DFT results

compound  case  functional  remark  ⟨d⟩ of the stretching bonds [Å]
α-cristobalite SiO2(101) surface with 4.9 single silanol groups per nm²  band of the Hf-O stretch of OH bonded to Hf (the higher in wavenumber of 2 such; one mode per cell) at the reacting site after the step Hf-O-H* + SiCl4 → Hf-O-SiCl3* + HCl (earlier: HfCl4 binds at O-H and loses Cl as HCl, then H2O replaces the grafted group's Cl with OH, releasing HCl (three times)), simulation cell of 1.6 nm²  rev-vdW-DF2  the product may have lower forms  1.983
H-covered Si(001)-2×1  band of the Ge-H stretch of GeH2 bonded to two Si (4 modes per cell) at the reacting site before the step H* + H* → H2(g) (with one atom from each of two neighbouring top atoms that aren't dimerised (GeH-H and GeH-H); each site atom also has an outer H), 2.4 nm² cell  rev-vdW-DF2  -  1.548